Calculated properties

clean C54-TiSi2(001), surface Ti atom (bonded to 8 Si, and to N of the adsorbate; 0.1 Å below the adsorbate-free surface's top heavy atom) beside adsorbed atomic N, adsorbed at an areal density of 0.64/nm² | r²SCAN on r²SCAN+rVV10 geometries (remark: the thin slab distorts; the surface is metastable, as it has a lower form) | ground-state partial charge on Ti from Bader analysis: 1.26 e | Ti Bader charge (core-hole state, incl. hole charge): 0.86 e